DFT results

Within r2SCAN, a neutral Zn vacancy (5-fold site) in La2Pt4Zn3Al (space group P-4m2) (30-atom cell) is found to have a mean outward NN displacement Δr around the defect of -0.129 angstrom and a maximum change in position of a host atom of 0.188 angstrom.

A neutral Te-site vacancy (site 1 of 2) in Zn3Cd5S6Te2 (space group No. 160) (cell size N_atoms = 48) was studied in r2SCAN, where its mean outward NN displacement Δr around the defect equals -0.399 angstrom and its maximum change in position of a host atom equals 0.710 angstrom.

Within r2SCAN, a neutral Te-on-Co antisite in Sc5Co2Te (space group Fmmm) (32-atom cell) is found to have a mean outward NN displacement Δr around the defect of 0.180 angstrom and a maximum change in position of a host atom of 0.252 angstrom.

Neutral Co on the Sn site in SnCoFe2 (space group No. 216) (cell size N_atoms = 32) was studied in PBEsol, where its mean outward NN displacement Δr around the defect equals -0.127 angstrom and its maximum change in position of a host atom equals 0.177 angstrom.

Within PBEsol, a neutral Te vacancy (site 2 of 3) in In4GaTe3Se2 (space group Cm) (30-atom cell) is found to have a mean outward NN displacement Δr around the defect of -0.584 angstrom and a maximum change in position of a host atom of 3.020 angstrom.

A neutral Ag-on-Mg antisite (site 2 of 3) in Mg5LaAg4 (space group P4/mmm) (40-atom cell) was studied in r2SCAN, where its mean outward NN displacement Δr around the defect equals -0.036 angstrom and its maximum change in position of a host atom equals 0.144 angstrom.

Within r2SCAN, a neutral Pt-site vacancy (4-fold site) in Pt3IrBa2Ge4 (space group No. 115) (cell size N_atoms = 30) is found to have a mean outward NN displacement Δr around the defect of -0.186 angstrom and a maximum change in position of a host atom of 0.240 angstrom.

A neutral Pt-site vacancy (site 2 of 2) in Cu3Pt4 (space group No. 146) (cell size N_atoms = 28) was studied in r2SCAN, where its mean outward NN displacement Δr around the defect equals -0.049 angstrom and its maximum change in position of a host atom equals 0.090 angstrom.

A neutral Pd vacancy (site 3 of 3) in Ca2Pd3AuSi4 (space group P-4m2) (40-atom cell) was studied in r2SCAN, where its mean outward NN displacement Δr around the defect equals 0.050 angstrom and its maximum change in position of a host atom equals 0.057 angstrom.

Neutral Fe on the Pd site (10-fold site) in Pd5FeSb (space group No. 123) (cell size N_atoms = 28) was studied in PBEsol, where its mean outward NN displacement Δr around the defect equals -0.033 angstrom and its maximum change in position of a host atom equals 0.111 angstrom.

A neutral Ga-site vacancy (site 1 of 2) in AlGa4InSb6 (space group No. 3) (cell size N_atoms = 24) was studied in r2SCAN, where its mean outward NN displacement Δr around the defect equals -0.167 angstrom and its maximum change in position of a host atom equals 0.226 angstrom.

A neutral Rh vacancy in Rh2Pd (space group P-3m1) (27-atom cell) was studied in r2SCAN, where its mean outward NN displacement Δr around the defect equals -0.046 angstrom and its maximum change in position of a host atom equals 0.079 angstrom.

A neutral Zn-site vacancy in ZnMnLa2N (space group No. 123) (cell size N_atoms = 30) was studied in r2SCAN, where its mean outward NN displacement Δr around the defect equals -0.013 angstrom and its maximum change in position of a host atom equals 0.054 angstrom.

A neutral Zr-site vacancy (site 1 of 2) in Zr3Hf4C7 (space group No. 166) (cell size N_atoms = 42) was studied in r2SCAN, where its mean outward NN displacement Δr around the defect equals 0.129 angstrom and its maximum change in position of a host atom equals 0.131 angstrom.

Within r2SCAN, neutral Pd on the Al site in AlIn3Pd4 (space group No. 146) (cell size N_atoms = 32) is found to have a mean outward NN displacement Δr around the defect of 0.044 angstrom and a maximum change in position of a host atom of 0.238 angstrom.

A neutral Fe-site vacancy in FeBaSi3 (space group No. 107) (cell size N_atoms = 25) was studied in r2SCAN, where its mean outward NN displacement Δr around the defect equals 0.533 angstrom and its maximum change in position of a host atom equals 0.566 angstrom.